Calculated properties

HSE06 gives the (010) facet of BaMoO3(SeO3) in P21/c (outermost layer half a plane of O, subsurface O, Mo, half a plane of O and Se, from the bulk band edges) an electron affinity of 4.5 eV.